Calculated properties

CHf2N2Zr [Imm2, no. 44] (under -1% of biaxial strain in the (001) plane (on the ordered crystal's own axes)) was studied in LDA, where its density of states within about 0.4 eV of the Fermi level equals 0.242 states/eV per atom.